Q: What does rev-vdW-DF2 give for the reaction HCOOH* → HCO* + OH* on Ru(0001) precovered with 1.3 dmbd per nm² (1.59 nm² cell, dmbd: 2,3-dimethylbutadiene)?
A: The length of the breaking C-O bond in the transition state is 1.97 Å, the ν_imag of the transition state (magnitude, slab frozen) is 284 cm⁻¹, the Q_ads^TS (Bader, net) is -0.82 e and the E_ZPE(TS) − E_ZPE(IS) is -0.06 eV.

Q: What does HSE06 on r2SCAN geometries give for an O atom (bonded to 1 In and 3 Ga; 2.72 Å from the defect) at an O vacancy holding two H (charge +2; as one H on metal and a hydroxyl; the missing O was bonded to 3 Ga; nearest metals Ga at 1.8 Å, Ga at 2.3 Å, Ga at 2.7 Å, Ga at 3.0 Å and Ga at 3.0 Å) in amorphous In-Ga-O with In:Ga = 1:2 (remark: such values missed their lab check; a learned potential made the glass)?
A: The ¹⁷O QCC (C_Q) is 3.66 MHz.